interstitial H near the interface of SiO2 on the polar faces of Al0.25Ga0.75N, 2.4 Å into the amorphous SiO2 from interface 2, the N face, (000-1), of Al0.25Ga0.75N against SiO2, bonded to 1 O at charge +1, bonded to 1 Ga at charge -1 by DFT-r2SCAN (remark: one site in one model; its depth differs with its charge; the same calculation in HSE06 missed its lab check) => transition level above valence band of Al0.25Ga0.75N (+1/-1) 2.61 eV
Ga-site vacancy close to the interface of Si3N4 on the polar Al0.25Ga0.75N faces, 3.2 Å inside Al0.25Ga0.75N from interface 1, where its (0001) metal face meets Si3N4 by TASK (remark: one site in one model; a metastable level in HSE06; the defect moves or rebonds away from this site; includes a wider rearrangement of the stack; the same calculation in HSE06 missed its lab check) => transition level above valence band of Al0.25Ga0.75N (+3/+2) 0.63 eV